DFT results

1. CoGaSb₂ (space group Cmcm): r2SCAN+rVV10 volume 21 Å³/atom
2. Sc₆MnNi (space group Pnma): r²SCAN volume 21 Å³/atom
3. Be₂AlGe₂N₅ (space group P2₁): r²SCAN volume 9 Å³/atom
4. Fe₆InSn (space group P6̄m2): r²SCAN volume 14 Å³/atom
5. Ag₃B₂ (space group P1̄): r²SCAN volume 13 Å³/atom
6. CdMnO3 (space group Pnma): r2SCAN+U volume 10 Å³/atom
7. YHfGe2N5 (space group Cmcm): r²SCAN volume 11 Å³/atom
8. CdGeN2 (space group Pna21): HSE volume 13 Å³/atom
9. Pd₂SnRuTe₆ (space group P2/m): r2SCAN+rVV10 volume 25 Å³/atom
10. SrMg₃In (space group P6₃mc): r²SCAN volume 28 Å³/atom
11. V₂MoO₇ (space group P2₁): r2SCAN+U+rVV10 volume 11 Å³/atom
12. alpha-mercuric chromate: r²SCAN volume 15 Å³/atom